Y2Pd8Si3As2 (Cmce)
functional: r2SCAN
net magnetization: 0.00 μ_B/atom

CaZrGe (P4/nmm, No. 129)
functional: PBEsol
net magnetization: 0.00 μ_B/atom

Pb$_{2}$ZnSi$_{2}$O$_{7}$ (Fddd, No. 70)
functional: r2SCAN
net magnetization: 0.00 μ_B/atom

RbCdAs (P6$_{3}$/mmc, No. 194)
functional: r²SCAN+rVV10
net magnetization: 0.00 μ_B/atom

AcCuAs2 (P21/m)
functional: r²SCAN+rVV10
net magnetization: 0.00 μ_B/atom

Ba6Ti4Nb4O19 (Fmm2)
functional: r2SCAN
net magnetization: 0.00 μ_B/atom

RbF·H$_{2}$O (Cm, No. 8)
functional: r²SCAN+rVV10
net magnetization: 0.00 μ_B/atom

SrMn$_{15}$TeS$_{15}$ (Cm, No. 8)
functional: HSE06
net magnetization: 0.16 μ_B/atom

Li2PdSn (F-43m)
functional: r²SCAN+rVV10
net magnetization: 0.00 μ_B/atom

HgBe3Te4 (P63mc)
functional: r²SCAN+rVV10
net magnetization: 0.00 μ_B/atom

Ac$_{4}$Ti$_{3}$O$_{12}$ (I4/mmm, No. 139)
functional: r2SCAN
net magnetization: 0.00 μ_B/atom

LiPt$_{3}$Si$_{6}$ (Immm, No. 71)
functional: r2SCAN
net magnetization: 0.00 μ_B/atom